Calculated properties

[v2-sregTM] rhombohedral C3H12AlN [#160], +3.6% (11-20) biaxial strain, out-of-plane dimension fixed (remark: doubtful): hole effective mass mh* harmonically averaged over directions = 3.858 mₑ